Crystal	Symmetry	Method	net spin moment [μB per atom]
F12Mn3SrTl4	Im-3m	r2SCAN+U	0.00